Calculated properties

Crystal	Symmetry	Case	Functional	Remark	E_form [eV per atom]	observed
LiCu3	I4/mmm, no. 139	-	GGA-PBE	-	-0.04	-
K6SO5	P31m, no. 157	-	PBE+D2	doubtful: it includes the strain energy of another functional's geometry	-1.16	-
La2Hf3CN4	R-3m, no. 166	-	PET-MAD-S 1.6 (machine-learned potential)	-	-1.68	-
K4ZnAs2	R-3m, no. 166	-	r²SCAN+D3(BJ)	doubtful: it includes the strain energy of another functional's geometry	-0.58	-
Nb2HfO6	P42/mnm, no. 136	-	GGA-PBEsol	-	-2.93	-
InGa3Se2S2	P3m1	-	PBE+D3(BJ)	-	-0.60	-
PtPdSi	I-4m2, no. 119	-	PET-OMAD-S (machine-learned potential)	doubtful	-0.75	-
CdMnCl4	C2/m, no. 12	-	rev-vdW-DF2	-	-1.19	-
CoNiSi	Pmn21	-	GGA-PBE	-	-0.50	-
NbSnS4	P2/m	sheet, 1 layer	DFT-LDA	doubtful: it includes the strain energy of another functional's geometry	-0.70	-
hexagonal NiSe	P63/mmc	-	DFT-LDA	doubtful: it includes the strain energy of another functional's geometry	-0.20	NiSe (phase not stated): formation enthalpy -14.1 kcal/mol (298 K)
BiSb3Se2Te2S2	Cm, no. 8	-	PET-OMAD-S+D3(BJ) (machine-learned potential)	-	-0.24	-